DFT results

According to LDA, the neutral point defect Rh_{Ni} in Rh3Ni (Pmmm) (periodic cell with 32 atoms) has a density of electronic states g(E) within roughly 0.4 eV on either side of the Fermi level of 1.564 states/eV per atom. At the HSE06+D3 level, a two-dimensional (2D) nanosheet of SbAsTe3 (Pnma) (N = 2 layers) shows a cleaving energy of 0.30 J m-2.